compound; space group; theory; splitting of the top two valence bands [eV]
Li3BaSb2; C2/m; r2SCAN+rVV10; 0.15
Cs3VO2S2; Imm2; r2SCAN+rVV10; 0.01